Compound & Space group & System & Theory & Remark & Result \\
\hline
V$_3$W$_3$Mo intermetallic & P$\bar{1}$, No. 2 & - & r2SCAN & - & bulk elastic modulus 258 GPa \\
C$_4$H$_{10}$INO & P2$_1$/c, No. 14 & - & r2SCAN+rVV10 & - & electron occupation of the 2p subshell per carbon atom 2.8; band center ε_2p − E$_{VBM}$ of occupied C states -5.80 eV; electron occupation of the 1s subshell per hydrogen atom 0.6; band center ε_1s − E$_{VBM}$ of occupied H states -5.86 eV; electron occupation of the 2p subshell per oxygen atom 4.2; band center ε_2p − E$_{VBM}$ of occupied O states -3.92 eV \\
CePt$_4$In intermetallic & F$\bar{4}$3m, No. 216 & - & r2SCAN & - & density of states at the Fermi level with spin-orbit coupling 0.85 per eV per atom \\
Rb2PdI6 & Fm-3m & - & r2SCAN+rVV10 & - & electric field gradient V$_{zz}$ at Rb 0.00 ×10²¹ V/m²; electric field gradient V$_{zz}$ at Pd 0.00 ×10²¹ V/m²; electric field gradient V$_{zz}$ at I 76.9 ×10²¹ V/m²; asymmetry parameter of the electric field gradient at I 0.00; unsigned quadrupole coupling constant (QCC) of I 1279 MHz; highest zero-field quadrupole resonance frequency of the I nuclei 384 MHz \\
strontium ruthenium phosphide SrRu$_4$P$_3$ & P4/mmm, No. 123 & ruthenium-99 Mössbauer spectra & r2SCAN & - & Ru Mössbauer shift δ (w.r.t. Ru metal) -0.47 mm/s; eQV_zz(Ru) 0.31 mm/s; electric field gradient V$_{zz}$ at Ru 4.04 ×10²¹ V/m²; asymmetry parameter of the electric field gradient at Ru 0.17 \\
terbium cobalt hydride TbCoH$_6$ & R$\bar{3}$m, No. 166 & - & r2SCAN & 4f levels left out & hull distance 0.0 meV/atom; density ρ 6.30 g cm⁻³ \\
strontium aluminum telluride SrAl$_4$Te$_7$ & Pmn2$_1$, No. 31 & - & r2SCAN+rVV10 & - & electron band mass 0.47 mₑ \\
palladium silver germanide Pd$_2$AgGe$_4$ & R$\bar{3}$m, No. 166 & - & r2SCAN & - & plasma energy ħω_p 5.83 eV; root mean square (RMS) electron velocity on the Fermi surface 7.75 ×10⁵ m/s; resistivity–mean free path product (ρλ) 12.0 ×10⁻¹⁶ Ω m²; minimum unscreened plasma frequency 4.61 eV; maximum plasma frequency 6.36 eV; ρ$_{0λ}$ along the best axis 10.2 ×10⁻¹⁶ Ω m² \\